Formula & Space group & Method & Result & observed \\
\hline
ordered In$_{0.4}$Ga$_{0.2}$Al$_{0.4}$P & R3m & PET-MAD-S 1.6 (machine-learned potential) & shear modulus (Hill average) 38.95 GPa; Young's modulus (Hill average) 99.16 GPa; elastic constant C11 131.0 GPa; elastic constant C12 46.40 GPa; elastic constant C13 38.31 GPa; elastic constant C33 146.8 GPa & - \\
ordered Hf$_{0.5}$Ti$_{0.5}$TaO$_4$ & Cmm2 & SevenNet-l3i5 (machine-learned potential) & shear modulus (Hill average) 77.79 GPa; Young's modulus (Hill average) 205.8 GPa; highest zone-centre vibration of the computed cell 652.3 cm⁻¹; Poisson's ratio (Hill average) 0.323; longitudinal speed of sound in a polycrystal 6.004 km/s; transverse speed of sound in a polycrystal 3.071 km/s & - \\
ordered AlP$_{0.25}$As$_{0.25}$Sb$_{0.5}$ & R3m & MACE-MPA-0 (machine-learned potential) & shear modulus (Hill average) 28.41 GPa; Young's modulus (Hill average) 74.51 GPa; elastic constant C11 107.2 GPa; elastic constant C12 44.65 GPa; elastic constant C13 41.96 GPa; elastic constant C33 120.9 GPa & - \\
Y3NbO7 & Cmcm & MACE-MPA-0+D3(BJ) (machine-learned potential) & shear modulus (Hill average) 86.69 GPa; Young's modulus (Hill average) 221.4 GPa; highest zone-centre vibration of the computed cell 813.2 cm⁻¹; Poisson's ratio (Hill average) 0.277; longitudinal speed of sound in a polycrystal 7.268 km/s; transverse speed of sound in a polycrystal 4.035 km/s & Y3NbO7 (Fm-3m): Young's modulus 236 GPa \\
Sc$_4$O$_3$Se$_3$ & R32 & SevenNet-l3i5 (machine-learned potential) & shear modulus (Hill average) 25.96 GPa; Young's modulus (Hill average) 71.49 GPa; elastic constant C11 147.5 GPa; elastic constant C12 111.2 GPa; elastic constant C13 67.78 GPa; elastic constant C33 111.0 GPa & - \\
Sc$_3$In$_2$GaN$_6$ & C2 & PET-OMat-S+D3(BJ) (machine-learned potential) & shear modulus (Hill average) 111.8 GPa; Young's modulus (Hill average) 280.8 GPa; highest zone-centre vibration of the computed cell 604.6 cm⁻¹; energy of mixing from ScInN2 and ScGaN2 in the C2 structure 12.58 meV/atom; Poisson's ratio (Hill average) 0.255; longitudinal speed of sound in a polycrystal 7.380 km/s & - \\
ordered Sn$_{0.125}$Si$_{0.875}$C & R3m & SevenNet-0 (machine-learned potential) & shear modulus (Hill average) 108.2 GPa; Young's modulus (Hill average) 273.4 GPa; elastic constant C11 332.3 GPa; elastic constant C12 120.7 GPa; elastic constant C13 105.3 GPa; elastic constant C33 407.8 GPa & - \\
ordered CsI$_{0.5}$Br$_{0.5}$ & P4/mmm & PBEsol & shear modulus (Hill average) 4.98 GPa; Young's modulus (Hill average) 12.98 GPa; energy of mixing from CsI and CsBr in the Fm-3m structure 15.08 meV/atom; Poisson's ratio (Hill average) 0.303; longitudinal speed of sound in a polycrystal 2.155 km/s; transverse speed of sound in a polycrystal 1.146 km/s & - \\
MgZn$_2$Cd$_3$O$_6$ & Cm & SevenNet-0 (machine-learned potential) & shear modulus (Hill average) 28.20 GPa; Young's modulus (Hill average) 77.76 GPa; highest zone-centre vibration of the computed cell 507.1 cm⁻¹; energy of mixing from MgZn5O6 and MgCd5O6 in the Cm structure 13.77 meV/atom; Poisson's ratio (Hill average) 0.379; longitudinal speed of sound in a polycrystal 5.074 km/s & - \\
WGeSi & I4mm & SevenNet-0 (machine-learned potential) & shear modulus (Hill average) 55.02 GPa; Young's modulus (Hill average) 150.0 GPa; elastic constant C11 221.4 GPa; elastic constant C12 147.0 GPa; elastic constant C13 146.2 GPa; elastic constant C33 360.3 GPa & - \\
diamond-cubic Ge & - & SevenNet-l3i5 (machine-learned potential) & shear modulus (Hill average) 26.77 GPa; Young's modulus (Hill average) 69.98 GPa; elastic constant C11 92.75 GPa; elastic constant C12 44.33 GPa; elastic constant C44 28.62 GPa; Poisson's ratio (Hill average) 0.307 & shear modulus 56.4 GPa (isotropic-solid value), Young's modulus 130 GPa, C11 128.53 GPa (single crystal, 293 K, high purity), C12 48.3 GPa (diamond, 300 K), C44 67 GPa (single crystal, 293 K, ultrasonic), Poisson's ratio 0.28 \\
ordered GaTe$_{0.5}$Se$_{0.5}$ & P$\bar{6}$m2 & r2SCAN+D3(BJ) & shear modulus (Hill average) 18.25 GPa; Young's modulus (Hill average) 44.96 GPa; elastic constant C11 90.12 GPa; elastic constant C12 23.45 GPa; elastic constant C13 9.37 GPa; elastic constant C33 28.99 GPa & - \\
ordered GaSb$_{0.4}$P$_{0.4}$As$_{0.2}$ & P1 & PET-OMat-S+D3(BJ) (machine-learned potential) & shear modulus (Hill average) 38.71 GPa; Young's modulus (Hill average) 96.44 GPa; highest zone-centre vibration of the computed cell 352.3 cm⁻¹; energy of mixing from Ga5P4As and Ga5Sb4As in the I-4 structure 23.43 meV/atom; Poisson's ratio (Hill average) 0.246; Vickers hardness (empirical estimate) 5.845 GPa & - \\
ScIn2Al3N6 & Cm & PBE & shear modulus (Hill average) 69.78 GPa; Young's modulus (Hill average) 182.1 GPa; highest zone-centre vibration of the computed cell 715.7 cm⁻¹; Poisson's ratio (Hill average) 0.305; longitudinal speed of sound in a polycrystal 7.279 km/s; transverse speed of sound in a polycrystal 3.856 km/s & - \\
Sr$_2$ZrSnO$_6$ & C2/m & MACE-MPA-0+D3(BJ) (machine-learned potential) & shear modulus (Hill average) 75.73 GPa; Young's modulus (Hill average) 194.8 GPa; highest zone-centre vibration of the computed cell 737.5 cm⁻¹; energy of mixing from SrSnO3 and SrZrO3 in the Imma structure -15.96 meV/atom & - \\
Fe$_2$Co$_3$PtNi$_2$ & Fmm2 & PET-OMat-S (machine-learned potential) & shear modulus (Hill average) 79.41 GPa; Young's modulus (Hill average) 195.6 GPa; highest zone-centre vibration of the computed cell 275.1 cm⁻¹; energy of mixing from FePt2Ni and FeCo2Ni in the Pmm2 structure -6.045 meV/atom & - \\
Fe$_4$CoPt$_2$Ni & Cm & PET-OMat-S (machine-learned potential) & shear modulus (Hill average) 62.63 GPa; Young's modulus (Hill average) 166.0 GPa; Poisson's ratio (Hill average) 0.325 & - \\
HfWN$_2$ & P$\bar{6}$m2 & PET-OMat-S (machine-learned potential) & shear modulus (Hill average) 190.1 GPa; Young's modulus (Hill average) 472.6 GPa; elastic constant C11 561.0 GPa; elastic constant C12 146.6 GPa; elastic constant C13 185.5 GPa; elastic constant C33 608.5 GPa & - \\
GeBi$_2$Te$_4$ & R3m & rVV10 & shear modulus (Hill average) 19.97 GPa; Young's modulus (Hill average) 50.08 GPa; elastic constant C11 68.23 GPa; elastic constant C12 19.49 GPa & - \\
PdNiGe & Amm2 & MACE-MPA-0 (machine-learned potential) & shear modulus (Hill average) 42.36 GPa; Young's modulus (Hill average) 116.3 GPa; Poisson's ratio (Hill average) 0.372; longitudinal speed of sound in a polycrystal 4.696 km/s; transverse speed of sound in a polycrystal 2.119 km/s; elastic Debye temperature 295.5 K & - \\
ordered GaAs$_{0.25}$P$_{0.75}$ & P$\bar{4}$3m & GFN1-xTB (tight binding) & shear modulus (Hill average) 34.62 GPa; Young's modulus (Hill average) 88.45 GPa; energy of mixing from GaP and GaAs in the F-43m structure -15.86 meV/atom; Poisson's ratio (Hill average) 0.278; Vickers hardness (empirical estimate) 5.227 GPa; longitudinal speed of sound in a polycrystal 5.260 km/s & - \\
Na3LiCl4 & Pm-3m & LDA & shear modulus (Hill average) 19.76 GPa; Young's modulus (Hill average) 49.71 GPa; Poisson's ratio (Hill average) 0.258; longitudinal speed of sound in a polycrystal 5.103 km/s; transverse speed of sound in a polycrystal 2.915 km/s; elastic Debye temperature 358.7 K & - \\
In2GaSb3 & P3m1 & SevenNet-0 (machine-learned potential) & shear modulus (Hill average) 12.70 GPa; Young's modulus (Hill average) 34.16 GPa; elastic constant C11 53.87 GPa; elastic constant C12 28.41 GPa; elastic constant C13 27.06 GPa; elastic constant C33 58.14 GPa & - \\
ordered In$_{0.5}$Ga$_{0.5}$P$_{0.5}$As$_{0.5}$ & Pmm2 & PET-MAD-S 1.6+D3(BJ) (machine-learned potential) & shear modulus (Hill average) 35.88 GPa; Young's modulus (Hill average) 91.31 GPa; Poisson's ratio (Hill average) 0.272; longitudinal speed of sound in a polycrystal 4.761 km/s; transverse speed of sound in a polycrystal 2.663 km/s; elastic Debye temperature 306.7 K & - \\